Calculated properties

Within HSE06 hybrid DFT, F incorporated on the O sublattice next to Mg incorporated on the Al sublattice in θ-Al2O3 (charge +1, spin 1/2, on the O site with 3 Al at a mean 1.83 Å and the Al site with 6 O at a mean 1.93 Å, about C1 symmetry, nucleus: Al with 4 O at 1.73 to 1.83 Å, 1.83 Å from the atom with the most spin) (remark: HSE06, which gave the structure, may spread the hole too far) is found to have a ²⁷Al quadrupolar coupling constant of 10.5 MHz, a ηQ of 0.35, an integrated spin magnetization in the atom's Voronoi volume of -0.004 electrons, an integrated s spin density inside the atomic PAW sphere of -0.003 electrons, a spin-up minus spin-down p occupation in the atom's PAW sphere of -0.004 electrons and an atomic d spin population ρd (PAW sphere) of 0.001 electrons.